compound	system	functional	Si-O bond distance (bond to the leaving group) [Å]
third intermediate in the aqueous cleavage of the Si-O bond of Si(OSiH3)F2-OSiH3 (a cluster model of SiO2) by water (helped by H2PO4⁻)	3 further explicit waters, etchant at 1 mol/L, associative path; at this point: adduct	B3LYP-D4/C-PCM	1.914